{"formula": "ThSiCl", "sg": "P-3m1, No. 164", "xc": "optB86b-vdW", "mass density [g/cm^3]": 6.62, "density of states at the Fermi level [per eV per atom]": 0.293}
{"formula": "VO(PO4)", "sg": "P4/n", "xc": "r2SCAN+U", "mass density [g/cm^3]": 3.37, "energy relative to competing phases [meV per atom]": -66}
{"formula": "Cs2LiCrCl6", "sg": "P-3m1", "xc": "r2SCAN+U+rVV10", "mass density [g/cm^3]": 3.41, "energy relative to competing phases [meV per atom]": -29}
{"formula": "Cs2Zn3N2S", "sg": "P21", "xc": "r²SCAN", "mass density [g/cm^3]": 4.34, "energy relative to competing phases [meV per atom]": 99, "cohesive energy (E_coh) [eV atom⁻¹]": 2.67}
{"formula": "ThOsSi3", "sg": "I4mm, No. 107", "xc": "r²SCAN", "mass density [g/cm^3]": 9.39, "cohesive energy (E_coh) [eV atom⁻¹]": 6.30, "density of states at the Fermi level [per eV per atom]": 0.293}
{"formula": "LiMn2As2", "sg": "I4/mmm, No. 139", "xc": "r²SCAN", "mass density [g/cm^3]": 4.73, "cohesive energy (E_coh) [eV atom⁻¹]": 3.24, "density of states at the Fermi level [per eV per atom]": 0.16}
{"formula": "Na2Ca3Sb4", "sg": "P21/c, No. 14", "xc": "r2SCAN+rVV10", "mass density [g/cm^3]": 4.17, "cohesive energy (E_coh) [eV atom⁻¹]": 3.12}
{"formula": "Zr3O4Te2", "sg": "P4/nmm, No. 129", "xc": "r2SCAN+rVV10", "mass density [g/cm^3]": 6.49, "energy relative to competing phases [meV per atom]": 31, "cohesive energy (E_coh) [eV atom⁻¹]": 6.67}
{"formula": "double perovskite Ba2LuOsO6", "xc": "r²SCAN", "mass density [g/cm^3]": 8.51, "cohesive energy (E_coh) [eV atom⁻¹]": 6.11}
{"formula": "TlAl2O2(AsO4)", "sg": "I-4, No. 82", "xc": "r2SCAN+rVV10", "mass density [g/cm^3]": 4.26, "energy relative to competing phases [meV per atom]": 129, "cohesive energy (E_coh) [eV atom⁻¹]": 5.21}
{"formula": "Cr2P2O7 (chromium(II) pyrophosphate)", "sg": "C2/m, No. 12", "xc": "r²SCAN", "mass density [g/cm^3]": 3.58, "energy relative to competing phases [meV per atom]": 91, "cohesive energy (E_coh) [eV atom⁻¹]": 5.30}
{"formula": "Cs2Hg6Te7", "sg": "P42nm, No. 102", "case": "no spin", "xc": "r2SCAN+rVV10", "mass density [g/cm^3]": 7.11, "cohesive energy (E_coh) [eV atom⁻¹]": 2.01}
{"formula": "KMnO4 (potassium manganate(VII))", "sg": "Pnma, No. 62", "case": "no spin", "xc": "r2SCAN+U", "mass density [g/cm^3]": 2.79, "experiment": "KMnO4 (orthorhombic, Pnma): density = 2703 kg/m³ (298 K)"}
{"formula": "powellite (calcium molybdenum oxide)", "xc": "r²SCAN", "mass density [g/cm^3]": 4.27, "energy relative to competing phases [meV per atom]": -186, "cohesive energy (E_coh) [eV atom⁻¹]": 5.93, "experiment": "density = 4.23 g/cm³ (powellite, specific gravity of mineral)"}
{"formula": "TlHg2SbTe4", "sg": "C2, No. 5", "xc": "r2SCAN+rVV10", "mass density [g/cm^3]": 7.55, "energy relative to competing phases [meV per atom]": 27, "cohesive energy (E_coh) [eV atom⁻¹]": 2.26}
{"formula": "Cr3V2O10", "sg": "P21", "xc": "r2SCAN+U", "mass density [g/cm^3]": 4.72, "energy relative to competing phases [meV per atom]": 33}
{"formula": "TlGa2F9", "sg": "P321, No. 150", "xc": "r2SCAN+rVV10", "mass density [g/cm^3]": 5.82, "energy relative to competing phases [meV per atom]": 33, "cohesive energy (E_coh) [eV atom⁻¹]": 3.98}
{"formula": "Ba2La2Cu2ZnSiO10", "sg": "Fmm2, No. 42", "xc": "r²SCAN", "mass density [g/cm^3]": 6.32, "energy relative to competing phases [meV per atom]": 114, "cohesive energy (E_coh) [eV atom⁻¹]": 5.56}
{"formula": "Pd2MnSn", "sg": "P4/mmm, No. 123", "xc": "GGA-PBE", "mass density [g/cm^3]": 9.51, "energy relative to competing phases [meV per atom]": 115, "cohesive energy (E_coh) [eV atom⁻¹]": 3.91, "density of states at the Fermi level [per eV per atom]": 0.48}
{"formula": "KVO2", "sg": "Pna21, No. 33", "xc": "r²SCAN", "mass density [g/cm^3]": 3.17, "energy relative to competing phases [meV per atom]": 108, "cohesive energy (E_coh) [eV atom⁻¹]": 5.03}
{"formula": "PbHfS3", "sg": "Pnma, No. 62", "xc": "r²SCAN", "mass density [g/cm^3]": 6.94, "energy relative to competing phases [meV per atom]": 45, "cohesive energy (E_coh) [eV atom⁻¹]": 4.93, "experiment": "density = 6.84 g/cm³ (orthorhombic, X-ray density)"}
{"formula": "FeO2 (iron dioxide)", "sg": "P-31m, No. 162", "xc": "r2SCAN+U", "mass density [g/cm^3]": 5.00, "energy relative to competing phases [meV per atom]": 214, "density of states at the Fermi level [per eV per atom]": 0.28}
{"formula": "Bi2AlS2Cl5", "sg": "P-1, No. 2", "xc": "GGA-PBE", "mass density [g/cm^3]": 3.32, "energy relative to competing phases [meV per atom]": 29, "cohesive energy (E_coh) [eV atom⁻¹]": 3.19}
{"formula": "Rb4Co3F12", "sg": "C2/m, No. 12", "xc": "r2SCAN+U", "mass density [g/cm^3]": 4.44, "energy relative to competing phases [meV per atom]": 6}